Computed values

unsupported (001) nanosheet comprising 4 cationic layers of orthorhombic Pca21-HfO2, polar axis c, with 1 × (F⁻ added on the positive face and O replaced by F on the negative face) per 26 Å² cell
functional: HSE06 on r2SCAN+rVV10 geometries
remark: not checked against measurements; the k-mesh can miss a band edge
ionisation energy E_I on the P+ side: 7.10 eV
ionization energy of the negative polar surface: 8.19 eV
electron affinity χ of the positively poled surface: 2.08 eV
E_vac − E_CBM at the negative polar face: 3.17 eV
calculated energy gap (counting any surface states): 5.02 eV